Calculated properties

## GeSe in the amorphous state, reaction Ge-Ge + NH3 → Ge-NH2 + H-Ge of one molecule with one Ge-Ge bond, at one 2.5 Å bond picked for a low transition state and for a low product, with the attacked Ge bonded to 3 Se and 1 Ge, and the leaving Ge to 4 Ge at angles of 82°, 107° and 112° to the bond, at the transition state
r2SCAN+rVV10 results
remark: a learned potential made the glass
Bader charge of the attacked Ge: 1.25 e
Bader charge of the leaving Ge: 0.12 e
Bader charge of the molecule's N: -1.32 e
Bader charge of the transferred H: 0.04 e

## GeS2 in the amorphous state, reaction Ge-S + NH3 → Ge-NH2 + H-S of one molecule with one Ge-S bond, before any molecule comes, for a single 2.42 Å bond picked because its product lies low, with 2 S on the attacked Ge and 2 Ge on the leaving S at 89° to the bond
r2SCAN+rVV10 results
remark: a learned potential made the glass
Bader charge of the attacked Ge: 0.89 e
Bader charge of the leaving S: -0.76 e